Crystal & Symmetry & System & Functional & Remark & Excess potential energy ΔE$_{pot}$ over the pristine lattice at the trajectory's highest-energy snapshot [eV] \\
\hline
MgO & Fm-3m & O knock-on, primary knock-on atom with 6 bonds to Mg, given 35.7 eV of kinetic energy along [0.59 -0.85 -1], 46° from head-on with a bonded neighbor, aimed 0.8 Å wide of the Mg atom 3.5 Å ahead, one 184-atom simulation at 0 K & RPBE on r2SCAN geometries & not checked against measurements & 27.29 \\
Si$_3$N$_4$ & - & N knock-on, one simulation in a 182-atom β-Si$_3$N$_4$ cell at 0 K, 46.9 eV transferred to an atom outside the threefold axes with 3 bonds to Si, driving it towards one partner approx. 3° off their bond line, 3° from the direction of a bonded neighbour, polar angle 90° from c, Si atom at forward distance 1.7 Å and lateral offset 0.1 Å & r²SCAN & not checked against measurements & 35.42 \\